Simulation summary

At the r2SCAN meta-GGA level, Nb4PdAg (space group Cmmm) shows a volume of 17.1 Å³ per atom.